Calculated properties

formula & symmetry & case & method & remark & result \\
\hline
samarium copper phosphide (SmCuP$_2$) & I4/mmm & holes & HSE06 & - & maximum S²σ/τ at room temperature 0.0094 ×10¹⁰ W/(m K² s) \\
GeAs$_4$Se$_8$ & F$\bar{4}$3m & electrons & HSE06 with spin–orbit coupling & - & maximum S²σ/τ at room temperature 7.8 ×10¹⁰ W/(m K² s); maximum S²σ/τ at 600 K 23 ×10¹⁰ W/(m K² s); maximum S²σ/τ at 900 K 38 ×10¹⁰ W/(m K² s) \\
LaRh3Si2 & P6/mmm & electrons & r2SCAN with spin–orbit coupling & The undoped crystal's own electrons and holes change the coefficient by 10 μV/K or more up to 10²¹ per cm³ at 300 K, up to 10²¹ at 600 K and up to 10²¹ at 900 K, and the second set's often at heavier doping and lower temperature too. Those values, of which some even have their sign reversed, hang on the overlap, and on giving electrons and holes the same relaxation time & maximum S²σ/τ at room temperature 0.24 ×10¹⁰ W/(m K² s); maximum S²σ/τ at 600 K 0.49 ×10¹⁰ W/(m K² s); maximum S²σ/τ at 900 K 1.1 ×10¹⁰ W/(m K² s) \\
CdCu$_2$SiSe$_4$ & Pmn2$_1$ & holes & r2SCAN with spin–orbit coupling & The undoped crystal's own electrons and holes change the coefficient by 10 μV/K or more up to 10¹⁸ per cm³ at 900 K, and the second set's often at heavier doping and lower temperature too. Those values hang on the gap, and on giving electrons and holes the same relaxation time. r2SCAN usually makes a gap too narrow. HSE06 gives these bands a gap of 1.53 eV & maximum S²σ/τ at room temperature 8.6 ×10¹⁰ W/(m K² s); maximum S²σ/τ at 600 K 27 ×10¹⁰ W/(m K² s); maximum S²σ/τ at 900 K 42 ×10¹⁰ W/(m K² s) \\